{"formula": "short-circuited Ru(0001)/Hf0.5Zr0.5O2(111)/Ru(0001) capacitor with a polar Pca2_1 film", "case": "6 cation planes thick, ordered alloy, hcp Ru strained to fit the film, abrupt single-domain model, polarization counted from cubic fluorite, with Nb in place of all the outermost cations and 1/2 O added for each outermost cation at its top interface, polarized toward the top interface", "xc": "RPBE on r2SCAN+rVV10 geometries", "remark": "the same calculation in HSE06 missed its lab check; the film became distorted at an interface", "electron Schottky barrier height with polarization pointing away from the interface [eV]": 1.72, "conduction-band offset from the electrode Fermi level (P toward the interface) [eV]": 1.60, "EF − EV at the interface that the polarisation points away from [eV]": 2.48, "Φp (P pointing toward the interface) [eV]": 2.59}
{"formula": "a-Si3N4 surface bearing 4.3 NH2 groups and 4.3 NH groups per nm²", "case": "RuO4 adsorbed on a full inhibitor layer of 1,2,4-triazole (bound by triazole + NH2* → C2H2N3* + NH3; 3.4 per nm²), less one molecule per cell,, surface cell area 1.16 nm²", "xc": "HSE06-D3(BJ)//r2SCAN+rVV10", "remark": "not checked against measurements; one patch of a glass that a learned potential made; the slab has a lower form", "non-dissociative adsorption energy (negative if bound) [eV]": -0.62}
{"formula": "gaseous CuCp2", "case": "name: bis(cyclopentadienyl)copper", "xc": "ωB97X-D3(BJ)", "Cu Hirshfeld charge [e]": 0.52, "Hirshfeld partial charge on each cyclopentadienyl group [e]": -0.26, "Cu Hirshfeld spin population": 0.38, "Hirshfeld spin population on each cyclopentadienyl ligand": 0.31}
{"formula": "GaN", "case": "Fe_{Ga}-N_{i} pair, charge -1, Cs symmetry, local vibrational mode: the 2nd highest of 3", "xc": "r2SCAN meta-GGA", "remark": "may lie within the host's longitudinal optical band", "Δω_harm (¹⁴N → ¹⁵N at the defect N) [cm-1]": -6.7}
{"formula": "Si(100)-(2×1), with one Cl on each dimer atom, then modified (Cl replaced by F: 5.1 per nm²)", "case": "recoil ejection of SiF from the surface, kick along the outward normal to the group SiF as a whole, which has 3 Si-Si bonds to the surface and whose Si lies 1.93 Å below the highest atom, 1.18 nm² cell at 0 K, one trajectory after a recoil of 8.482 eV", "xc": "r2SCAN molecular dynamics", "potential energy change at 103.2 fs [eV]": 6.47, "potential energy change at 126.07 fs [eV]": 6.68, "potential energy change at 155.49 fs [eV]": 6.78}
{"formula": "hydroxylated m-ZrO2(-111) slab carrying 4.5 bridging OH per nm²", "case": "reaction O-[C3H9Si]* + MoCl5 → O-MoCl4* + [C3H9Si]Cl at a full inhibitor layer of (dimethylamino)trimethylsilane (bound by SiMe3(NMe2) + H* → SiC3H9* + C2H7N; 3.0 per nm²), surface cell area 1.33 nm²", "xc": "r2SCAN+rVV10", "remark": "a surface atom is drawn up, over an unknown barrier; an unconfirmed saddle; other bonds change too", "Bader charge of the reacting O atom at the transition state [e]": -1.03, "Bader charge of the reacting Si atom at the transition state [e]": 2.94, "Bader charge of the reacting Mo atom at the transition state [e]": 2.22, "Bader charge of the reacting Cl atom at the transition state [e]": -0.63}
{"formula": "amorphous InGaZnO4 (cooled at 3 K/ps)", "case": "Zn atom (bonded to 4 O; 2.67 Å from the defect) at an O vacancy holding one H (charge -1; as H on metal; the missing O was bonded to 1 Ga and 2 Zn; nearest metals Ga at 1.8 Å, Zn at 2.0 Å, Zn at 2.7 Å, Ga at 3.0 Å and Ga at 3.3 Å)", "xc": "HSE06 on r2SCAN geometries", "remark": "such values missed their lab check; a learned potential made the glass; metals trap two of the electrons, and in HSE06 such forms are almost never as stable as charge +1; includes a lasting rearrangement of the glass", "⁶⁷Zn quadrupole coupling constant (C_Q) [MHz]": -19.4}
{"formula": "isolated W atom on free-standing monolayer 1H-MoS2 with one ring bounded by three vacant S columns", "xc": "HSE06+rVV10 on r2SCAN+rVV10 geometries", "remark": "the same calculation in r2SCAN+rVV10 missed its lab check; a lower state that displaces an atom of the sheet isn't counted", "adsorption energy at the most stable site, relative to the isolated atom (positive = bound) [eV]": 7.11, "energy change from an adatom on the pristine sheet to the most stable site [eV]": -5.27}